First-principles data

According to rev-vdW-DF2//r2SCAN+rVV10, the reaction N-H* + MoCl5 → N-MoCl4* + HCl at a full inhibitor layer of methanesulfonic acid (bound by MeSO3H + NH2* → CH3SO3* + NH3; 3.4 per nm²) on amorphous Si3N4 with 4.3 NH2 and 4.3 NH per nm² (1.16 nm² cell) (remark: not checked against measurements; its edge-sharing tetrahedra may be unusually reactive; one patch of a glass that a learned potential made; the slab has a lower form) has a reaction energy to the adsorbed products, relative to the separated reactants of -0.17 eV and an E(separated products) − E(separated reactants) of 0.17 eV. According to optB88-vdW//rev-vdW-DF2, OSiO(ads) → SiO(ads) + O(ads) on Si-terminated NiSi2(111) (remark: not checked against measurements) has a surface reaction energy ΔE, each adsorbate in its own cell of 1.31 eV. At the r2SCAN+rVV10//rev-vdW-DF2 level, the reaction Ru(C2H5)Cp(CO)* → Ru(C2H5)(CO)* + (Cp)* on Ru(10-11) (remark: this method puts whole depositions too far uphill; a bond is so stretched that an adsorbate may be little more than its pieces) shows a surface reaction energy ΔE, each adsorbate in its own cell of -0.47 eV. At the RPBE//rev-vdW-DF2 level, the reaction AlFI3* → AlI3* + F* on Al-terminated Al3Ta(110) (remark: this method puts whole depositions too far uphill; an adsorbate has partly split) shows a surface reaction energy ΔE, each adsorbate in its own cell of -0.51 eV. At the r2SCAN+rVV10//rev-vdW-DF2 level, the reaction CH3C(O)O* → CH2C(O)O* + H* on Ir(111) precovered with 9.7 O per nm² (1.03 nm² cell) (remark: not checked against measurements; the layer rearranges into a higher form than its reference, and a lower one may exist; the search may have missed a lower arrangement of the layer) shows a surface reaction energy ΔE, each adsorbate in its own cell of 1.10 eV. According to PBE0-D3(BJ) on r2SCAN+rVV10 geometries, the reaction Al-O + H2 → Al-H + H-O of one molecule with one Al-O bond in a-Al2O3 (local geometry of one site picked for low-energy transition and final states: 1.83 Å bond from the attacked Al (5 O ligands) to the leaving O (bound to 3 Al, angles to the bond 118° and 148°)) (remark: the same calculation in r2SCAN+rVV10 missed its lab check on reaction energies; a learned potential made the glass; other bonds change too; the search is unsure in glasses with a metal; includes a lasting rearrangement of the glass) has an overall reaction energy from the free gas molecule and guest-free glass to the product (negative if downhill) of 0.26 eV. At the optB88-vdW//r2SCAN+rVV10 level, the reaction GaMe3 → C3H8Ga* + H* (by C-H scission; GaMe3 = trimethylgallium) at a full inhibitor layer of (dimethylamino)trimethylsilane (bound by SiMe3(NMe2) → SiC5H14N* + ½ H2; 2.0 per nm²) on clean Mo(110) (in-plane cell area 1.54 nm²) (remark: not checked against measurements; other bonds change too; the inhibitors move aside, over an unknown barrier) shows a reaction energy to the adsorbed products, relative to the separated reactants of -1.71 eV. According to optB88-vdW//rev-vdW-DF2, Pt(CH2)(ads) → Pt(ads) + CH2(ads) on Pt(111) (remark: this method puts whole depositions too far uphill) has a surface reaction energy ΔE, each adsorbate in its own cell of 0.29 eV. According to rev-vdW-DF2, the reaction iPr-dad* → CH3CH(CH3)NCHCNCH(CH3)CH3* + H* on Co/Si-terminated CoSi(100) (iPr-dad: 1,4-diisopropyl-1,4-diazabutadiene) (remark: not checked against measurements) has a surface reaction energy ΔE, each adsorbate in its own cell of -0.22 eV. At the optB88-vdW//rev-vdW-DF2 level, the splitting of cyclo[CH2CH2CHCHCH] into cyclopentadiene and atomic hydrogen on rhodium (211) (all species adsorbed) (remark: not checked against measurements) shows a surface reaction energy ΔE, each adsorbate in its own cell of -0.39 eV. At the rev-vdW-DF2 on r2SCAN+rVV10 geometries level, the reaction Si-O + H2O → Si-OH + H-O of one molecule with one Si-O bond in a-La2Si2O7 (lowest of all such bonds tested) (remark: the same calculation in r2SCAN+rVV10 missed its lab check on reaction energies; a learned potential made the glass; the search is unsure in glasses with a metal) shows an overall reaction energy from the free gas molecule and guest-free glass to the product (negative if downhill) of -1.16 eV. According to rev-vdW-DF2, the reaction TiBr4* + AlCl2* → AlBrCl2* + TiBr3* on Al-terminated Al3Ti(110) (remark: this method puts whole depositions too far uphill; the program warned about an electronic state) has a surface reaction energy ΔE, each adsorbate in its own cell of 0.05 eV. At the rev-vdW-DF2//r2SCAN+rVV10 level, the reaction O-H* + SiMe3(NMe2) → O-SiMe3* + HNMe2 (first ligand exchange) on α-quartz SiO2(10-10) with 7.6 vicinal silanols per nm² (in-plane supercell area 1.31 nm²) (remark: not checked against measurements; other bonds change too) shows an E(separated products) − E(separated reactants) of -0.67 eV, an E_rxn with the gaseous product still adsorbed, relative to the separated reactants of -1.68 eV and an E_des of the gaseous product of 1.02 eV. At the r2SCAN+rVV10 level, the reaction Si-OH + HCl → Si-Cl + H2O of one molecule with one Si-OH bond in amorphous SiO2 with one OH group to six Si (modelled as Si36O75H6) (mean over 3 typical bonds) (remark: this method missed its lab check on reaction energies; the glass is a bond-switching model) shows a ΔE_r (free gas + empty glass → reacted glass + free gaseous byproduct, < 0 if favorable) of 0.33 eV. At the RPBE//rev-vdW-DF2 level, TiCl4* + SiH3* → TiCl3* + SiH3Cl* on C54-TiSi2(111) (Si termination) (remark: this method puts whole depositions too far uphill; a pose with a barely broken bond is lower) shows a surface reaction energy ΔE, each adsorbate in its own cell of -0.29 eV. At the optB88-vdW//rev-vdW-DF2 level, the cyclo[CH(SiH2)CHCHCHCH](a) → Cp(a) + SiH2(a) step on a NiSi(111) slab with mixed Ni–Si termination (remark: not checked against measurements) shows a surface reaction energy ΔE, each adsorbate in its own cell of -0.38 eV. According to r2SCAN+rVV10//rev-vdW-DF2, scission of SiClI3* into SiI3* and Cl* on the (011) face of PtSi terminated by Si (axes b < a < c) (remark: not checked against measurements; a pose with a barely broken bond is lower) has a surface reaction energy ΔE, each adsorbate in its own cell of -1.84 eV. At the rev-vdW-DF2//r2SCAN+rVV10 level, the reaction O-ZrCl3* + H2O → O-ZrCl2(OH)* + HCl (co-reactant's ligand exchange; following O-H* + ZrCl4 → O-ZrCl3* + HCl; the grafted Zr is bonded to one O and one OH of the surface) on amorphous InGaZnO4 surface with an OH density of 6.9 nm⁻² (in-plane supercell area 1.16 nm²) (remark: not checked against measurements; one patch of a glass that a learned potential made; other bonds change too; the reference surface relaxed to a lower form) shows an E(separated products) − E(separated reactants) of 0.39 eV, an E_rxn with the gaseous product still adsorbed, relative to the separated reactants of 0.04 eV and an E_des of the gaseous product of 0.35 eV. According to r2SCAN+rVV10, the etch step (*Si)2(*SiCl)Si• + F2(g) → (*Si)2(*SiCl)SiF + F(g) (the dangling bond taking F from F2) on Si(100)-(2×1) slab fully Cl-capped at the dimers, one Cl per dimer atom (1.18 nm² slab cell) (remark: not checked against measurements; its electronic state is in doubt; other bonds change too) has an energy change from the separated reactants to the products as adsorbed, desorption not included of -7.70 eV and a desorption energy (E_des) of the gas-phase product of 3.61 eV. At the rev-vdW-DF2//r2SCAN+rVV10 level, the reaction O-H* + Hf(MeCp)2Me2 → O-Hf(MeCp)Me2* + MeCpH (Hf(MeCp)2Me2 = dimethylbis(methylcyclopentadienyl)hafnium) on hydroxylated monoclinic ZrO2(-111) with 4.5 bridging OH nm⁻² (in-plane cell area 1.33 nm²) (remark: not checked against measurements) shows a reaction energy to the adsorbed products, relative to the separated reactants of -1.11 eV, an E(separated products) − E(separated reactants) of -0.49 eV, a reaction energy including product desorption, relative to the separated reactants, with the surface annealed of -0.89 eV and a product desorption energy of 0.62 eV. At the RPBE//r2SCAN+rVV10 level, the reaction H* + H* → H2(g) (recombinative desorption) at neighbouring atoms of two dimers in one row (Ge-H and Ge-H) on unrelaxed (coherent) Si0.5Ge0.5(001)-(2×1) layer with the in-plane lattice of Si, −2.0% strain, H-terminated surface (in-plane supercell area 2.36 nm²) (remark: not checked against measurements; one random arrangement of the alloy) shows a ΔE_rxn (separated products) of 1.42 eV, a ΔE_rxn (adsorbed products, before desorption) of 1.44 eV and an E_des of the gaseous product of -0.02 eV. According to rev-vdW-DF2, the reaction cyclo[CH(SiCl3)CHCHCHCH]* → (Cp)* + SiCl3* on Ni-terminated δ-Ni2Si(100) (axes b < a < c) (remark: not checked against measurements) has a surface reaction energy ΔE, each adsorbate in its own cell of -0.71 eV. At the RPBE//rev-vdW-DF2 level, AlH3Cl(a) → AlH2Cl(a) + H(a) on NiAl(110)-Al/Ni (remark: this method puts whole depositions too far uphill) shows a surface reaction energy ΔE, each adsorbate in its own cell of -0.11 eV. At the RPBE//rev-vdW-DF2 level, CH3CH2CH2C* → CH3CH2CHC* + H* on Co(0001) (remark: not checked against measurements) shows a surface reaction energy ΔE, each adsorbate in its own cell of 0.17 eV.